First-principles data

rhombohedral K₂MnGeF₆ (10-10) (R-3), 3.5 Å film; r2SCAN; valence band maximum below the vacuum level 4.92 eV
orthorhombic Zn₄SSe₂Te (Amm2), indium at the zinc position (next to 2 Se and 2 Te), 1 in 16; PBEsol; ΔE_sub 1.50 eV
Li2Ta3N5 (C2/m), (001) surface, 9.6 Å film; r2SCAN; mean density of states in a window of roughly ±0.2 eV centred on EF 0.172 states/eV per atom
Sn2Si3C4Ge (Imm2), (010) surface, 3.4 Å film; r2SCAN (remark: doubtful); mean density of states in a window of roughly ±0.2 eV centred on EF 0.183 states/eV per atom
tetragonal Sc₃Zn₂In (101) (P4/mmm), 9.5 Å film; PBEsol; surface formation energy 1.53 J/m2
cubic CoAsTe (001) (P2₁3), 11.8 Å film; r2SCAN; calculated electronic band gap 0.29 eV
CoPt₂Cu, (110)-cut slab, about 8 Å thick; PBEsol+DMFT; largest screened d-shell local moment in the paramagnetic phase 1.792 μB; largest instantaneous d-shell magnetic moment 1.970 μB
tetragonal Hf₄IrAs (101) (P4/mcc), 8.4 Å film; LDA (remark: doubtful: it includes the strain energy of another functional's geometry); surface formation energy 2.14 J/m2
rhombohedral Fe₃GaAl (R-3m); SevenNet-0 (machine-learned potential); elastic stiffness coefficient c44 32.09 GPa; ν (Hill average) 0.338
hexagonal Zr₅CuSb₃ (P6₃/mcm); BEEF-vdW; mean density of states in a window of roughly ±0.4 eV centred on EF 0.625 states/eV per atom
monoclinic In₂MnTi₂S₆ (C2/m); LAK; magnetic moment per atom 0.45 μB per atom
tetragonal Pb₃O₄, aluminum at the lead position (3-fold site), 1 in 12; HSE06; ΔE_sub -2.87 eV
monoclinic MoGe₂O₆ (001) (C2/c), 7.9 Å film; HSEsol; highest spin moment of any atom 0.580 μB
cubic SrAgBi (110) (F-43m), 12.5 Å film; HSE06; calculated minimum direct band gap 0.401 eV
orthorhombic LiScTi₂O₆ (Pmc2₁), neutral titanium-on-scandium antisite defect, 40-atom cell; r2SCAN; total magnetization of the cell 1 μB; highest spin moment of any atom 0.681 μB
tetragonal SrBe₂P₂ (I4/mmm); LAK; hole effective mass (harmonic mean over directions) 0.266 m₀
CdSnZn2Te4 (I-4), Sb substituting for Cd, 1 in 4; PBEsol (remark: doubtful); total magnetization of the cell 0.250 μB; highest spin moment of any atom 0.072 μB
tetragonal Ta₅W₄Pt (101) (P4/mmm), 12.7 Å film; HSE12; mean density of states in a window of roughly ±0.2 eV centred on EF 0.462 states/eV per atom
hexagonal Hf₄GaAsN₂ (P-6m2), neutral gallium-on-hafnium antisite defect (site 1 of 2), 32-atom cell, from the pure elements; PET-MAD-S 1.6 (machine-learned potential); defect formation energy 4.07 eV
TiCu2 (Cmcm), (010) surface, 4.5 Å film; PBEsol+DMFT; calculated electronic band gap 0.00 eV
trigonal La₃Bi₂Te (11-20) (P-3m1), 4.6 Å film; PBEsol; surface formation energy 0.84 J/m2
SmCuO2 (R-3m); r2SCAN; mean density of states in a window of roughly ±0.2 eV centred on EF 1.231 states/eV per atom; average vF 0.459 10⁵ m/s; degree of spin polarisation around EF 100 %; highest spin moment of any atom 4.925 μB
monoclinic Pt₃Sn₄ (C2/m); mBEEF (remark: doubtful: it includes the strain energy of another functional's geometry); E_form -0.54 eV/atom
monoclinic La₃PdCu₃ (C2), lutetium at the lanthanum position (12-fold site), 1 in 15; SOGGA11 (remark: doubtful: it includes the strain energy of another functional's geometry); ΔE_sub -0.22 eV
triclinic K₂FeCuC₆N₆ (P-1), neutral missing potassium atom, 32-atom cell; DD-RSH-CAM; calculated energy of the lowest unoccupied state relative to the highest occupied state 3.928 eV; total magnetization of the cell 3 μB; highest spin moment of any atom 1.079 μB
tetragonal Co₂PdNi (100) (I-4m2), 3.6 Å film; PBEsol; surface formation energy 2.35 J/m2
Ba5AgZn4 (P4/mmm), (110) surface, 5.7 Å film; HSE06 (remark: doubtful: it includes the strain energy of another functional's geometry); surface formation energy 0.41 J/m2
orthorhombic Ta₂W₂MoSi₁₀ (Fmm2), neutral missing tungsten atom (site 1 of 2), 45-atom cell; r2SCAN; average outward movement of the atoms coordinating the defect site -0.046 Å; maximum atomic displacement in the host lattice 0.115 Å
orthorhombic MoIr₂Co (Cmcm); PBEsol; mean density of states in a window of roughly ±0.4 eV centred on EF 0.830 states/eV per atom
monoclinic AgNbO₃ (P2₁/c); r2SCAN; E_form -2.13 eV/atom
tetragonal Mg₂SnSiN₄ (I-42m); PBEsol; elastic stiffness coefficient c13 114.8 GPa; elastic stiffness coefficient c33 234.0 GPa; elastic stiffness coefficient c44 107.8 GPa; ν (Hill average) 0.286
hexagonal Zr₅Sb₃ (P6₃/mcm), neutral native zirconium interstitial, 32-atom cell, Zr-rich; r2SCAN-L (remark: doubtful: it includes the strain energy of another functional's geometry); defect formation energy 1.34 eV